| Crystal | Case | Method | Remark | Result |
|---|---|---|---|---|
| NH<sub>3</sub>/Ru(10-15) precovered with dmbd at a density of 1.2 nm⁻² | 1.69 nm² cell, dmbd: 2,3-dimethylbutadiene | RPBE//rev-vdW-DF2 | the same calculation in rev-vdW-DF2 missed its lab check on clean surfaces | adsorption energy (negative if bound) -0.70 eV |
| initially clean anatase TiO<sub>2</sub>(001) after adsorption of 7.0 HCl/nm² | removal of one surface atom as H2O(g), periodic surface cell, 1.28 nm² in area | HSE06//r2SCAN+rVV10 | not checked against measurements; a rebuilt layer, which a real surface needn't reach; an upper bound; the starting surface has a lower form | removal energy (at the easiest site found, with any ligands taken from the surface) 0.96 eV |